Calculated properties

| compound | symmetry | system | method | remark | result |
|---|---|---|---|---|---|
| normal Hf-O bond in the near-interface region of HfO₂ on Si(001) | - | 1.7 Å into the amorphous HfO2 from interface 1, the upper (001) face of Si against HfO2, total charge 0, reaction: Hf-O + NH3 → Hf-NH2 + H-O | r2SCAN+rVV10 | one path at one site in one model; the bonds that change differ from those named; not checked against measurements | initial-state energy on the reaction path, measured from the bare neutral site and isolated NH₃ 0.70 eV; energy of the transition state with respect to the neutral site plus free NH₃ 2.19 eV; final-state energy on the reaction path, measured from the unreacted neutral site and isolated NH₃ 1.70 eV |
| amorphous phase of In-Ga-Zn-O with 2:3:1 cation stoichiometry | - | O atom (of a hydroxyl; neighbours Ga at 1.97 Å (which has 5 O), Ga at 1.97 Å (5 O); H at 0.974 Å; 0.97 Å from the defect) at interstitial H (charge +1; as a hydroxyl; nearest metals Ga at 2.4 Å, Ga at 2.5 Å, Ga at 2.9 Å, Ga at 2.9 Å and In at 3.4 Å), broadening = 1 eV, energy calibrated to expt. ZnO peak | r2SCAN with half a core hole | not checked against measurements; a learned potential made the glass | oxygen K-edge photoabsorption cross section at peak 1 of 2 1.04 Mb; σ_abs at O K-edge peak 2 of 2 1.04 Mb |
| amorphous In-Ga-Zn oxide (In:Ga:Zn = 1:2:1) | - | O atom (bonded to 2 Ga and 1 Zn; to 2 Ga and 2 Zn without the defect; 1.51 Å from the defect) at interstitial H (charge -1; as a hydroxyl; nearest metals Ga at 2.2 Å, Zn at 2.4 Å, Zn at 2.5 Å, Ga at 2.5 Å and Zn at 2.6 Å) | r²SCAN | not checked against measurements; a learned potential made the glass; metals trap two of the electrons, and in HSE06 such forms are almost never as stable as charge +1; includes a lasting rearrangement of the glass; without the cell's charged background, about 0.2 eV higher per unit of positive charge; with the core hole its sign may differ | initial-state O 1s core-level binding energy shift relative to the O average in the defect-free film -0.01 eV; initial-state contribution to the O 1s binding energy shift, referenced to the same atom with no defect present -0.17 eV |
| amorphous phase of In-Ga-Zn-O with 1:4:1 cation stoichiometry | - | Ga atom (bonded to 5 O; to 4 O without the defect; 2.52 Å from the defect) at interstitial H (charge -1; as a hydroxyl; nearest metals Ga at 2.3 Å, Ga at 2.5 Å, Ga at 2.5 Å, Ga at 2.6 Å and Ga at 2.7 Å) | LAK on r2SCAN geometries | such values missed their lab check; a learned potential made the glass; it may ionize in a larger cell; metals trap two of the electrons, and in HSE06 such forms are almost never as stable as charge +1 | ⁷¹Ga C_Q 17.4 MHz |
| TaAs | I41md | free-standing 2.93 nm thick (001) film, 20 atomic layers, unlike faces with the top one Ta-terminated, 300 K, current along the less conductive in-plane <100> axis | RPBE on rescaled r2SCAN geometries | not checked against measurements | ballistic conductance per unit width 7.41 G₀/nm; area-normalized ballistic conductance 0.194 ×10¹⁵ S/m²; ballistic conductance per unit area relative to bulk 4.79; conductivity relative to bulk at the same constant relaxation time 3.38; majority-spin fraction of the ballistic conductance 48 % |
| hydroxylated m-ZrO₂(1̄11) at a bridging OH coverage of 4.5 nm⁻² | - | surface Zr atom (bonded to 6 O; 1.2 Å below the adsorbate-free surface's top heavy atom) beside the adsorbed product of the step O-H* + (O)2Zr(C5H5)(NMe2)* → (O)3Zr(C5H5)* + HNMe2 (earlier: ZrCp(NMe2)3 binds at O-H and loses NMe2 as HNMe2, then the grafted group loses NMe2 as HNMe2 to another O-H), coverage = 0.75/nm2 | r2SCAN ΔSCF on r2SCAN+rVV10 geometries | its lab check passed, but had no case like this; the product may have lower forms; less sure for a transition metal in a compound | Zr 3d5/2 BE shift from the substrate signal 0.56 eV; Zr 3d5/2 initial-state shift vs. the substrate line 0.47 eV; screening component of the substrate-referenced zirconium 3d5/2 binding-energy shift 0.09 eV |
| tin-doped zinc blende ZnO, 4.17% of cation sites, with vacancy compensation on 4.17% of cation sites | - | relaxed lattice parameters and positions (zero stress), one Zn₄₄Sn₂O₄₈ SQS, no configurational averaging | r2SCAN+rVV10 | - | Q_Bader(Sn), mean 2.36 e; Q_Bader(Zn), mean 1.28 e; Q_Bader(O), mean -1.27 e |
| CSi | F4̄3m | He_i at the 90° Si-core Shockley partial, Burgers vector 1/6⟨112⟩, line along ⟨110⟩, glide plane (111), core structure: glide set, with the double-period reconstruction, one defect per 12.3 Å of line | HSE06 on r2SCAN geometries | the same calculation in r2SCAN missed its lab check in Si | binding energy to the dislocation (positive = attractive) at a Fermi level 0.64 eV above the VBM 1.12 eV; binding energy to the dislocation (positive = attractive) at a Fermi level 2.23 eV above the VBM 1.12 eV |
| amorphous phase of In-Ga-Zn-O with 1:1:2 cation stoichiometry | - | O atom (of those within 4 Å) whose 1s level changes most at an O vacancy (charge +2) | r2SCAN with a full core hole | such values missed their lab check; a learned potential made the glass; some sites aren't minima in HSE06; most sites include a lasting rearrangement of the glass | mean E_onset at the O K edge (3 sites bonded to 2 In + 2 Zn, threshold 0.25 Mb, broadening 1 eV, calibrated to expt. ZnO peak) 531.68 eV; photon energy at which the O K-edge absorption cross-section rises to 0.25 Mb (mean of the 3 sites where the absorber is bonded to 1 In, 1 Ga and 1 Zn, 1 eV broadening, calibrated on the experimental ZnO peak) 531.48 eV; photon energy at which the O K-edge absorption cross-section rises to 0.25 Mb (mean of the 5 sites where the absorber is bonded to 1 In, 1 Ga and 2 Zn, 1 eV broadening, calibrated on the experimental ZnO peak) 531.97 eV; E_centroid (O K-edge XAS, 528–548 eV, 1 eV broadening, calibrated to expt. ZnO peak, avg. of 35 sites) 538.49 eV; spectral centre of mass of the O K-edge absorption (528 to 548 eV, 1 eV smearing, calibrated using the measured peak of ZnO, minimum among 35 sites) 538.04 eV; centre of gravity of the oxygen K-edge X-ray absorption from 528 to 548 eV, with 1 eV broadening and the energy scale set by the measured ZnO peak, largest of 35 site values 538.99 eV |
| Si | - | Al_Si–Te_Si, charge 0, spin 1/2, about C3v symmetry, nucleus: Si with 3 Si at 2.34 Å and 1 Te at 2.62 Å, with the most spin, mean of 3 alike | r2SCAN on HSE06 geometries | the cell is far too small for this state | ∫(ρ↑ − ρ↓) dV over the atom's Voronoi cell 0.086 electrons |
| the reaction RuH2(PF3)4* → RuH2(PF3)3* + PF3* on Al-terminated RuAl(100) precovered with 13.6 H per nm² | - | 1.61 nm² cell | optB88-vdW//rev-vdW-DF2 | the same calculation in rev-vdW-DF2 missed its lab check on clean surfaces' barriers; any barrier to entering the layer is left out; only an estimate, as no saddle converged | transition-state energy relative to the gas-phase reactant -1.22 eV |
| AlCTi₂ | P6₃/mmc | Znᵢ defect | r²SCAN | not checked against measurements | solution energy of Zn relative to bulk Zn 0.44 eV |
| ZnO(101̄0) (wurtzite, clean surface) | - | surface O atom (bonded to H and 3 Zn; level with the adsorbate-free surface's top heavy atom) beside the adsorbed product of the step MeOH → OMe* + H* (MeOH dissociates at a bond to H), coverage = 0.75/nm2 | r2SCAN+rVV10 | the product may have lower forms | O-H bond distance 0.97 Å; shortest O–Zn bond length 2.01 Å; d_max(O–Zn) 2.10 Å |
| lone Ru adatom at an A step (square microfacet) of Ru(0001), with Mn at every third step-edge site | - | - | transition-state theory on PBEsol | the same calculation in r2SCAN+rVV10 missed its lab check on barriers; the added element's arrangement is assumed; the prefactor is assumed, and may be tenfold off | push-out rate per path for descending the step at 25 °C 930000 s⁻¹; push-out rate per path for descending the step at 100 °C 1.9e+07 s⁻¹; push-out rate per path for descending the step at 250 °C 6.2e+08 s⁻¹; push-out rate per path for descending the step at 400 °C 4.2e+09 s⁻¹ |
| glassy GeS₂ | - | one NH3 molecule, transition-state structure in one cell's limiting constriction, whose centre lies 2.23 Å from the nearest atom of the undistorted network, shortest contact 2.23 Å from guest N to host Ge | r2SCAN+rVV10 | a learned potential made the glass; a lower path may be missing | guest harm. vib. freq. (7th highest, glass fixed) 640 1/cm; guest harm. vib. freq. (8th highest, glass fixed) 590 1/cm; guest harm. vib. freq. (9th highest, glass fixed) 300 1/cm; guest harm. vib. freq. (10th highest, glass fixed) 180 1/cm; guest harm. vib. freq. (11th highest, glass fixed) 160 1/cm |
| Si₀.₅Ge₀.₅(100)-(2×1) slab whose dimer atoms each carry one Cl | - | surface Cl atom (bonded to Si; 1.2 Å below the adsorbate-free surface's top heavy atom) beside intact adsorbed pyridine, coverage = 0.82/nm2 | HSE06 ΔSCF on r2SCAN+rVV10 geometries | one random arrangement of the alloy; a bond of the surface opens | Cl 2p3/2 binding energy (referenced to the vacuum level of the adsorbate-free surface, calibrated to one measured line) 203.51 eV |
| aminated monoclinic HfO2(001), with 3.8 bridging NH2 and 3.8 bridging OH per nm² | - | recoil ejection of Hf from the surface, kick along the outward normal to the Hf atom, which has 5 Hf-O and 1 Hf-N bonds to the surface and lies 2.15 Å below the highest atom, 1.06 nm² cell at 0 K, one trajectory after a recoil of 12.29 eV, the departing fragment being the kicked atoms with any ligands that hung on them, less any that have broken away | r2SCAN molecular dynamics | may be off, as the trajectory didn't conserve energy well | kinetic energy of the departing fragment along the surface normal at t = 206.8 fs 0.81 eV; kinetic energy of the departing fragment along the surface normal at t = 260.8 fs 0.71 eV; kinetic energy of the departing fragment along the surface normal at t = 325.3 fs 0.55 eV; kinetic energy of the departing fragment along the surface normal at t = 394.3 fs 0.68 eV; kinetic energy of the departing fragment along the surface normal at t = 454.3 fs 0.56 eV; kinetic energy of the departing fragment along the surface normal at t = 515.8 fs 0.64 eV |
| aqueous reaction of water with the InAs model cluster In(OH)₂(H₂O)-AsH₂ that breaks the In–As bond | - | microsolvated by 6 additional waters, hydrolysis in pure water | r2SCAN-D4/SMD//B3LYP-D4 | this method missed its lab check; the metal has fewer neighbors than in many solids, so may react far more easily than its film; the metal may hold too few waters; ωB97M-V's barriers on metals are below measured ones | effective activation Gibbs energy at 25 °C (maximum rise above the lowest preceding minimum, reactants included) 91.7 kJ/mol; log10 of the reaction rate per bond in 1/s from the Eyring equation for pure water at 25 °C -3.3 |
| W | Im3̄m | ordered alloy with manganese at a site fraction x = 1/16 on the tungsten sublattice, W₁₅Mn (Pm-3m), neutral cell, [100] uniaxial tension with lateral and shear stresses relaxed | r²SCAN | - | length of the most stretched W–W bond at 0% tensile strain 3.153 Å; length of the most stretched W–W bond at 1% tensile strain 3.186 Å; length of the most stretched W–W bond at 2.5% tensile strain 3.236 Å; length of the most stretched W–W bond at 5% tensile strain 3.320 Å; length of the most stretched W–W bond at 7.5% tensile strain 3.405 Å; length of the most stretched W–W bond at 10% tensile strain 3.494 Å |
| low-cristobalite SiO₂(101) with 4.9 single silanol groups per square nanometre | - | reaction O-AlEt2* + O3 → O-AlEt(OOOEt)* (oxidant's insertion; following O-H* + AlEt3 → O-AlEt2* + C2H6; the grafted Al is bonded to one O and one OH of the surface), in-plane supercell area 1.63 nm² | HSE06-D3(BJ)//r2SCAN+rVV10 | not checked against measurements; a barrierless path may exist; a lower path may exist; a spin crossing wasn't calculated; its electronic state is in doubt; one determinant describes ozone poorly | relative energy of the transition state (zero = separated reactants) -1.08 eV; reverse barrier 2.78 eV |
| Ge(100)-(2×1), with one Cl on each dimer atom | - | etch step (*Ge)2(*GeCl)GeCl + Br(g) → (*Ge)2GeBrCl + *GeCl• (Br• breaking the Ge-Ge dimer bond), 1.28 nm² cell | r2SCAN+rVV10 | - | d_Ge-Br (new bond, product) 2.35 Å |
| 2nd intermediate of water cleaving the Si–O bond of Si(OSiH₃)F₂–OSiH₃ (cluster model, SiO₂) in aqueous solution | - | 4 further explicit waters, in pure water, associative path; at this point: adduct | ωB97M-V/SMD//B3LYP-D4 | - | Wiberg bond index of the Si–O bond to the leaving group 0.69; partial charge on the central Si from IAO population analysis 1.94 e; leaving-oxygen IAO charge -1.02 e |
| a-InGaZnO₄ (cooling rate 270 K/ps) | - | O atom (bonded to 2 Ga and 2 Zn; 2.66 Å from the defect) at an O vacancy with one H 3.5 Å away (charge -1; as H on metal; the missing O was bonded to 1 In and 3 Zn; the metals nearest to the vacant site are In at 1.6 Å, In at 1.8 Å, Zn at 2.0 Å, Zn at 3.6 Å and In at 3.9 Å) | r²SCAN | not checked against measurements; a learned potential made the glass; metals trap two of the electrons, and in HSE06 such forms are almost never as stable as charge +1; includes a lasting rearrangement of the glass; without the cell's charged background, about 0.2 eV higher per unit of positive charge; with the core hole its sign may differ | initial-state O 1s core-level binding energy shift relative to the O average in the defect-free film 0.05 eV; initial-state contribution to the O 1s binding energy shift, referenced to the same atom with no defect present 0.19 eV |
| MgZn3Se4 | P-43m | Te on Se's site, an ordered alloy, in the growth that favours it most, with chemical potentials relative to the elements of 0 eV for Te and -0.56 eV for Se | r2SCAN with HSE06 band edges | not checked against measurements | formation energy in the +2 charge state with the Fermi level at the valence band maximum 0.51 eV; formation energy in the 0 charge state with the Fermi level at the valence band maximum 0.22 eV |